First-principles data

1. amorphous HfO2 with 6.7×10¹⁴ OH/cm², reaction [CHO2]* + HfCp(NMe2)3 → NMe2* + [CHO2]Hf(C5H5)(NMe2)2* (HfCp(NMe2)3 = (cyclopentadienyl)tris(dimethylamido)hafnium) at a full inhibitor layer of HCOOH (bound by HCOOH + OH* → CHO2* + H2O; 6.7 per nm²), less one molecule per cell,, 1.19 nm² cell, gas at 10 Pa: transition-state theory on HSE06-D3(BJ)//r2SCAN+rVV10 (remark: not checked against measurements; from a constrained structure, not a true saddle; one patch of a glass that a learned potential made; the top may be a constrained point on the way into the layer; with estimated vibrations) Arrhenius activation energy of the surface reaction starting from the adsorbed state at 250 °C 0.67 eV, log10 of the forward rate constant from the adsorbed state (s⁻¹) at 250 °C 1.6, log10 of the back-reaction rate constant in s⁻¹ at 250 °C 4.3, log10 of the forward rate per site in s⁻¹ at 250 °C, ignoring the reverse reaction -3.9
2. bare tungsten(110), reaction HfI4 → HfI4* (between the inhibitors) at a full inhibitor layer of (dimethylamino)trimethylsilane (bound by SiMe3(NMe2) → SiC5H14N* + ½ H2; 2.0 per nm²), 1.48 nm² cell, gas at 10 Pa: transition-state theory on optB88-vdW//r2SCAN+rVV10 (remark: not checked against measurements; from a constrained structure, not a true saddle; the inhibitors move aside, over an unknown barrier; the top may be a constrained point on the way into the layer; with estimated vibrations) Arrhenius activation energy of the surface reaction starting from the adsorbed state at 250 °C 0.18 eV, log10 of the forward rate constant from the adsorbed state (s⁻¹) at 250 °C 11.6, log10 γ (γ = reaction probability per collision) at 250 °C -1.3
3. hydroxylated m-ZrO2(-111) with 4.5 × 10¹⁴ bridging OH/cm², reaction O-H* + Hf(NMe2)4 → O-Hf(NMe2)3* + HNMe2 (Hf(NMe2)4 = tetrakis(dimethylamido)hafnium) at a full inhibitor layer of acetylacetone (enol) (bound by Hacac + OH* → C5H7O2* + H2O; 3.0 per nm²), 1.33 nm² cell, gas at 10 Pa: transition-state theory on optB88-vdW//r2SCAN+rVV10 (remark: not checked against measurements; a higher saddle may lie on the way; an unconfirmed saddle; with estimated vibrations) Arrhenius activation energy of the surface reaction starting from the adsorbed state at 250 °C 2.62 eV, log10 of the forward rate constant from the adsorbed state (s⁻¹) at 250 °C -18.2, log10 γ (γ = reaction probability per collision) at 250 °C -32.7
4. clean germanium (100) surface with p(2×2) ordering of buckled dimers, reaction SiH2Cl2 → SiH2Cl* + Cl*, 1.28 nm² cell, gas at 10 Pa: transition-state theory on optB88-vdW//r2SCAN+rVV10 (remark: r2SCAN+rVV10 missed its lab check on sticking probabilities; a lower path may exist) Arrhenius activation energy of the surface reaction starting from the adsorbed state at 250 °C 0.35 eV, log10 of the forward rate constant from the adsorbed state (s⁻¹) at 250 °C 8.5, log10 of the back-reaction rate constant in s⁻¹ at 250 °C 1.2, log10 of the forward rate per site in s⁻¹ at 250 °C, ignoring the reverse reaction 0.7
5. bare ruthenium(0001), reaction [CHO2]* + HfCl4 → Cl* + [CHO2]HfCl3* at a full inhibitor layer of HCOOH (bound by HCOOH → CHO2* + ½ H2; 7.6 per nm²), less one molecule per cell,, 1.57 nm² cell, gas at 10 Pa: transition-state theory on r2SCAN+rVV10 (remark: not checked against measurements; with estimated vibrations) Arrhenius activation energy of the surface reaction starting from the adsorbed state at 250 °C 0.36 eV, log10(ν / s⁻¹) of the reaction out of the adsorbed state at 250 °C 13.1, log10 of the forward rate constant from the adsorbed state (s⁻¹) at 250 °C 9.6, log10 of the back-reaction rate constant in s⁻¹ at 250 °C 12.4, log10 of the forward rate per site in s⁻¹ at 250 °C, ignoring the reverse reaction 4.1
6. amorphous Si3N4 with 4.3×10¹⁴ cm⁻² NH2 and 4.3×10¹⁴ cm⁻² NH, reaction N-H* + HfCpCl3 → N-Hf(C5H5)Cl2* + HCl (HfCpCl3 = trichloro(cyclopentadienyl)hafnium) at a full inhibitor layer of acetylacetone (enol) (bound by Hacac + NH2* → C5H7O2* + NH3; 3.4 per nm²), less one molecule per cell,, 1.16 nm² cell, gas at 10 Pa: transition-state theory on optB88-vdW//r2SCAN+rVV10 (remark: not checked against measurements; from a constrained structure, not a true saddle; its edge-sharing tetrahedra may be unusually reactive; one patch of a glass that a learned potential made; the slab has a lower form; with estimated vibrations) Arrhenius activation energy of the surface reaction starting from the adsorbed state at 250 °C 2.23 eV, log10 of the forward rate constant from the adsorbed state (s⁻¹) at 250 °C -8.4, log10 γ (γ = reaction probability per collision) at 250 °C -18.4
7. SiOCH, modeled as methylated amorphous SiO2 with 2.8 Si-CH3 and 1.4 OH per nm², reaction O-H* + Ru(acac)2(CO)2 → O-Ru(acac)(CO)2* + Hacac (Ru(acac)2(CO)2 = bis(acetylacetonato)dicarbonylruthenium) at a full inhibitor layer of bis(dimethylamino)dimethylsilane (bound by SiMe2(NMe2)2 + H* → SiC4H12N* + C2H7N; 0.7 per nm²), 1.45 nm² cell, gas at 10 Pa: transition-state theory on ωB97M-V//r2SCAN+rVV10 (remark: not checked against measurements; from a constrained structure, not a true saddle; one patch of a glass that a learned potential made; the slab may have a lower form; with estimated vibrations) Arrhenius activation energy of the surface reaction starting from the adsorbed state at 250 °C 1.28 eV, log10 of the forward rate constant from the adsorbed state (s⁻¹) at 250 °C -0.6, log10 of the back-reaction rate constant in s⁻¹ at 250 °C 10.8, log10 γ (γ = reaction probability per collision) at 250 °C -16.0
8. amorphous Al2O3 with 7.2×10¹⁴ OH/cm², reaction O-H* + Hf(NO3)4 → O-Hf(NO3)3* + HNO3, 1.11 nm² cell, gas at 10 Pa: transition-state theory on HSE06-D3(BJ)//r2SCAN+rVV10 (remark: r2SCAN+rVV10 missed its lab check on sticking probabilities; includes a surface proton's move; one patch of a glass that a learned potential made; other bonds change too; the slab has a lower form) Arrhenius activation energy of the surface reaction starting from the adsorbed state at 250 °C 1.06 eV, log10 of the forward rate constant from the adsorbed state (s⁻¹) at 250 °C 2.7
9. bare TiN(100), reaction [C4H9S]* + TiCl4 → Cl* + [C4H9S]TiCl3 at a full inhibitor layer of butanethiol (bound by BuSH → C4H9S* + ½ H2; 5.6 per nm²), less one molecule per cell,, 1.78 nm² cell, gas at 10 Pa: transition-state theory on optB88-vdW//r2SCAN+rVV10 (remark: not checked against measurements; from a constrained structure, not a true saddle; its electronic state is in doubt; the reference layer relaxed to a lower form; with estimated vibrations) Arrhenius activation energy of the surface reaction starting from the adsorbed state at 250 °C 1.15 eV, log10 of the forward rate constant from the adsorbed state (s⁻¹) at 250 °C 0.1
10. Cu2O(100) with 5.6 bridging OH per nm² (a model of copper's native oxide), carrying the product of O-H* + RuO4 → O-RuO3(OH)*, reaction RuO3(OH)* + H2 → (RuO3(OH)·H2)* (with its H-H bond parted), 1.43 nm² cell, gas at 10 Pa: transition-state theory on HSE06-D3(BJ)//r2SCAN+rVV10 (remark: not checked against measurements; the precursor's own reaction is doubtful) Arrhenius activation energy of the surface reaction starting from the adsorbed state at 250 °C 1.06 eV, log10 of the forward rate constant from the adsorbed state (s⁻¹) at 250 °C 0.6, log10 of the back-reaction rate constant in s⁻¹ at 250 °C -20.8, log10 γ (γ = reaction probability per collision) at 250 °C -12.2
11. bare copper(111), reaction PhSH → SPh* + H* (by S-H scission; PhSH = benzenethiol), 0.88 nm² cell, gas at 10 Pa: transition-state theory on r2SCAN+rVV10 (remark: this method missed its lab check on sticking probabilities) Arrhenius activation energy of the surface reaction starting from the adsorbed state at 250 °C 0.18 eV, log10(ν / s⁻¹) of the reaction out of the adsorbed state at 250 °C 12.9, log10 of the forward rate constant from the adsorbed state (s⁻¹) at 250 °C 11.1, log10 of the back-reaction rate constant in s⁻¹ at 250 °C 2.1, log10 γ (γ = reaction probability per collision) at 250 °C 0.0
12. amorphous MoO3 with 4.1 OH per nm² (a model of molybdenum's native oxide), reaction O-H* + MoO2Cl2 → O-MoO2Cl* + HCl at a full inhibitor layer of butanethiol (bound by BuSH + OH* → C4H9S* + H2O; 4.1 per nm²), less one molecule per cell,, 1.46 nm² cell, gas at 10 Pa: transition-state theory on rev-vdW-DF2//r2SCAN+rVV10 (remark: not checked against measurements; one patch of a glass that a learned potential made; with estimated vibrations) Arrhenius activation energy of the surface reaction starting from the adsorbed state at 400 °C 0.84 eV, log10 of the forward rate constant from the adsorbed state (s⁻¹) at 400 °C 6.9, log10 of the back-reaction rate constant in s⁻¹ at 400 °C 12.9, log10 γ (γ = reaction probability per collision) at 400 °C -4.6
13. bare C54-TiSi2(001) slab, reaction Ru(tmm)(CO)3 → Ru(CO)3* + tmm* (Ru(tmm)(CO)3 = tricarbonyl(trimethylenemethane)ruthenium) at a full inhibitor layer of aniline (bound by aniline → C6H6N* + H*; 4.5 per nm²), 1.57 nm² cell, gas at 10 Pa: transition-state theory on r2SCAN+rVV10 (remark: not checked against measurements; from a constrained structure, not a true saddle; the inhibitors move aside, over an unknown barrier; the slab has a lower form; with estimated vibrations) Arrhenius activation energy of the surface reaction starting from the adsorbed state at 250 °C 3.85 eV, log10(ν / s⁻¹) of the reaction out of the adsorbed state at 250 °C 11.4, log10 of the forward rate constant from the adsorbed state (s⁻¹) at 250 °C -25.6, log10 γ (γ = reaction probability per collision) at 250 °C -40.2
14. amorphous Ta2O5 with 4.7×10¹⁴ OH/cm², reaction O-H* + MoO2Cl2 → O-MoO2Cl* + HCl at a full inhibitor layer of butylphosphonic acid (bound by BuPO3H2 + OH* → PC4H10O3* + H2O; 4.7 per nm²), less one molecule per cell,, 1.27 nm² cell, gas at 10 Pa: transition-state theory on ωB97M-V//r2SCAN+rVV10 (remark: not checked against measurements; one patch of a glass that a learned potential made; the reference layer relaxed to a lower form; the slab has a lower form; with estimated vibrations) Arrhenius activation energy of the surface reaction starting from the adsorbed state at 400 °C 2.06 eV, log10 of the forward rate constant from the adsorbed state (s⁻¹) at 400 °C -2.2, log10 of the back-reaction rate constant in s⁻¹ at 400 °C 6.5, log10 γ (γ = reaction probability per collision) at 400 °C -10.5